Computed values

Formula  Space group  System  Theory  Remark  Result  measured
Sb2AlP2As  P-3m1  -  LDA  -  D(E) averaged from about 0.2 eV below to about 0.2 eV above EF 0.384 states/eV per atom  -
Pd5Pt  P4/mmm  in the unit cell of Pd5Ni  r2SCAN+SOC  -  D(E) averaged from about 0.2 eV below to about 0.2 eV above EF 1.792 states/eV per atom  -
MnPt2  Immm  -  GGA-PBEsol  not the ground state  D(E) averaged from about 0.2 eV below to about 0.2 eV above EF 1.142 states/eV per atom; mean carrier speed at the Fermi energy 3.477 10⁵ m/s; spin polarization around the Fermi energy 49.30 %; polycrystalline shear modulus in the Voigt-Reuss-Hill approximation 74.92 GPa; Young's modulus E in the Hill approximation 201.0 GPa; largest local spin magnetic moment μ_spin 3.327 Bohr magnetons  -
BaZnSi  P63/mmc  -  MS-PBEl  -  D(E) averaged from about 0.2 eV below to about 0.2 eV above EF 0.238 states/eV per atom  -
CrMn2Ga  Fm-3m  -  BLYP  doubtful  D(E) averaged from about 0.2 eV below to about 0.2 eV above EF 0.992 states/eV per atom; mean carrier speed at the Fermi energy 2.652 10⁵ m/s; spin polarization around the Fermi energy -37.09 %; largest local spin magnetic moment μ_spin 3.359 Bohr magnetons  -
MgFeNi2C  P4/mmm  -1.5% uniaxial deformation along [100], cell otherwise fixed  PBEsol+SOC  -  D(E) averaged from about 0.2 eV below to about 0.2 eV above EF 0.477 states/eV per atom; largest local spin magnetic moment μ_spin 0.345 Bohr magnetons; largest single-atom μ_orb (magnitude) 0.033 Bohr magnetons  -
Ti2N  P-3m1  in the unit cell of Hf2N  LDA  doubtful: a control may not isolate what it is meant to, or may not be quite as described  D(E) averaged from about 0.2 eV below to about 0.2 eV above EF 1.055 states/eV per atom  -
Ti2ZnGa  I4/mmm  in the unit cell of Ti2ZnSn  HSE  -  D(E) averaged from about 0.2 eV below to about 0.2 eV above EF 0.691 states/eV per atom; mean carrier speed at the Fermi energy 4.348 10⁵ m/s  -
In3GaPSb3  R3m  -  GGA-PBEsol  -  D(E) averaged from about 0.2 eV below to about 0.2 eV above EF 0.046 states/eV per atom; polycrystalline shear modulus in the Voigt-Reuss-Hill approximation 23.82 GPa; Young's modulus E in the Hill approximation 61.45 GPa; C11 83.41 GPa; C12 32.80 GPa; C13 28.28 GPa  -
Co3Ga2Al  P4/mmm  -  optB88-vdW  -  D(E) averaged from about 0.2 eV below to about 0.2 eV above EF 0.705 states/eV per atom  -
YZnNiGe2  I-4m2  -  WC  -  D(E) averaged from about 0.2 eV below to about 0.2 eV above EF 0.232 states/eV per atom  -
MoPd4  I4/m  (001) biaxial strain, ε = +2%  LDA  -  D(E) averaged from about 0.2 eV below to about 0.2 eV above EF 0.777 states/eV per atom; total energy per atom referenced to zero strain 9.210 meV atom⁻¹; mean in-plane stress σ∥ (positive = tensile) 4.990 GPa  -
SrCaPdGa  Amm2  -  HISS  -  D(E) averaged from about 0.2 eV below to about 0.2 eV above EF 0.476 states/eV per atom; mean carrier speed at the Fermi energy 5.817 10⁵ m/s  -
Zr3C2  R-3m  on the lattice of Ta3C2  TM  -  D(E) averaged from about 0.2 eV below to about 0.2 eV above EF 0.386 states/eV per atom  -
V5Mo  P-3m1  (0001) biaxial strain, ε = -1.2%  HISS  doubtful: it relaxed to a cell whose proportions differ from the given one's by over 8%  D(E) averaged from about 0.2 eV below to about 0.2 eV above EF 0.869 states/eV per atom; total energy per atom referenced to zero strain 3.001 meV atom⁻¹; mean in-plane stress σ∥ (positive = tensile) -3.089 GPa  -
Cd2AuAg  Fm-3m  -  GGA-PBEsol  -  D(E) averaged from about 0.2 eV below to about 0.2 eV above EF 0.245 states/eV per atom; mean carrier speed at the Fermi energy 14.61 10⁵ m/s; orientationally averaged unscreened plasma frequency 8.720 eV; product of resistivity and electron mean free path, averaged over directions 9.496 10⁻¹⁶ Ω m²  -
InSn  Pm-3m  -  HSE03  -  D(E) averaged from about 0.2 eV below to about 0.2 eV above EF 0.437 states/eV per atom; mean carrier speed at the Fermi energy 15.25 10⁵ m/s  -
CGe3  P-4m2  -  WC  -  D(E) averaged from about 0.2 eV below to about 0.2 eV above EF 0.118 states/eV per atom  -
LaOsH6  R-3m  in the unit cell of ThOsH6  HSE  -  D(E) averaged from about 0.2 eV below to about 0.2 eV above EF 0.015 states/eV per atom  -
L12 TiRh3  -  -  r²SCAN  -  D(E) averaged from about 0.2 eV below to about 0.2 eV above EF 0.851 states/eV per atom; mean carrier speed at the Fermi energy 4.327 10⁵ m/s  -
Hf2TaN  Cmmm  -  HSE  -  D(E) averaged from about 0.2 eV below to about 0.2 eV above EF 0.325 states/eV per atom  -
VHfCN  I-4m2  on the lattice of TiHfCN  GGA-PBEsol  -  D(E) averaged from about 0.2 eV below to about 0.2 eV above EF 0.457 states/eV per atom  -
Mg5Y  Cmmm  -  HSE  -  D(E) averaged from about 0.2 eV below to about 0.2 eV above EF 0.456 states/eV per atom  -
Hf2Ti2CN3  P3m1  -  SG4  -  D(E) averaged from about 0.2 eV below to about 0.2 eV above EF 0.315 states/eV per atom  -
HfMoGe2  Imm2  -  r²SCAN  -  D(E) averaged from about 0.2 eV below to about 0.2 eV above EF 0.843 states/eV per atom; mean carrier speed at the Fermi energy 2.415 10⁵ m/s; orientationally averaged unscreened plasma frequency 2.982 eV; product of resistivity and electron mean free path, averaged over directions 18.19 10⁻¹⁶ Ω m²  -
FeV  Pm-3m  (001) biaxial strain, ε = -2%  r2SCAN+SOC  doubtful  D(E) averaged from about 0.2 eV below to about 0.2 eV above EF 0.896 states/eV per atom; largest local spin magnetic moment μ_spin 2.277 Bohr magnetons; largest single-atom μ_orb (magnitude) 0.038 Bohr magnetons  unstrained FeV (Pm-3m): ordered moment = 0.9 μB (for Fe, ordered alloy, sublattice average, slight atomic disorder, neutron diffraction)
Sc4PdNi2Cu  R-3m  -  HSE12s  -  D(E) averaged from about 0.2 eV below to about 0.2 eV above EF 0.503 states/eV per atom  -
Be4SiGe  R-3m  -  r²SCAN  -  D(E) averaged from about 0.2 eV below to about 0.2 eV above EF 0.106 states/eV per atom  -
WPtRu  P4/nmm  -  LDA  -  D(E) averaged from about 0.2 eV below to about 0.2 eV above EF 0.588 states/eV per atom  -
SrGa3Al  I4mm  -  r²SCAN  -  D(E) averaged from about 0.2 eV below to about 0.2 eV above EF 0.201 states/eV per atom; orientationally averaged unscreened plasma frequency 4.688 eV; basal-plane Drude plasma energy ħω_p 5.415 eV; intraband plasma energy for polarisation parallel to the c axis 2.700 eV; product of resistivity and electron mean free path, averaged over directions 22.63 10⁻¹⁶ Ω m²; bulk resistivity × MFP, basal plane 17.40 10⁻¹⁶ Ω m²  -
HfZr2Pt3Zn3  Amm2  -  r²SCAN  -  D(E) averaged from about 0.2 eV below to about 0.2 eV above EF 0.563 states/eV per atom  -
BaCaZnAg  Amm2  -  r²SCAN  -  D(E) averaged from about 0.2 eV below to about 0.2 eV above EF 0.684 states/eV per atom; mean carrier speed at the Fermi energy 4.182 10⁵ m/s; orientationally averaged unscreened plasma frequency 3.545 eV; product of resistivity and electron mean free path, averaged over directions 21.90 10⁻¹⁶ Ω m²  -